Ca3Bi2Te6 (R-3m), (0001) surface by DFT-r2SCAN → ionization energy 5.82 eV
SmBi3O6 (Pa-3) by DFT-r2SCAN → V/N 17.6 A^3/atom
Bi24 Mo1 Sb7 Te48 (Cm) by r2SCAN+rVV10 (remark: the magnetic order is undecided) → magnetization M 0.04 μB per atom
Ba1 Zn11 (310) surface (I41/amd) by DFT-r2SCAN → E_surf 0.99 J m-2
Ba1 O8 P2 Si1 (C2/m) by r2SCAN+rVV10 → magnetization M 0.00 μB per atom
hexagonal lithium iodide, gap: G0W0 by the Bethe-Salpeter equation (on r2SCAN's bands) → S1 exciton binding energy (BSE) 0.653 eV, splitting between the lowest singlet and the lowest bright exciton 0.000 meV, energy spacing from the lowest singlet exciton (S1) to the first nondark one 0.000 meV, total oscillator strength of the lowest bright exciton 5.55 per nm³, f_osc (first bright exciton, optimal polarization) 16.7 per nm³, singlet–triplet energy gap ΔEST 195.2 meV
Cd1 Hg4 Se4 Te1 (I-4m2) by r2SCAN+rVV10 → V/N 30.0 A^3/atom
chalcopyrite magnesium germanium diphosphide by derived from HSE06, and from the study of doping limits (r2SCAN+rVV10, against HSE06's band edges) → width of the Fermi-level window between the doping limits 1.53 eV
K2HgTe2 (Ibam) by DFT-HSE06 → theoretical direct gap Eg^dir 2.05 eV
B15 Ga1 Ni8 O48 Sn8 (R3) by r2SCAN+U → E_form -2.17 eV atom⁻¹
Hf5 Sn2 (R-3m) by DFT-r2SCAN → E_form -0.20 eV atom⁻¹
Ba2 Bi2 Ca2 S1 (I4/mmm) by r2SCAN+rVV10 → V/N 36.0 A^3/atom
Li1 O8 Se2 Y1 (I-4) by PBE0 → V/N 11.6 A^3/atom
Ag16HfSi7S24 (P1) by r2SCANh → V/N 21.8 A^3/atom
F5 Tl2 (C2/c) by DFT-r2SCAN → E_form -1.96 eV atom⁻¹
Ba2CuZr3F20 (P1) by DFT-r2SCAN (remark: the magnetic order is undecided) → magnetization M 0.12 μB per atom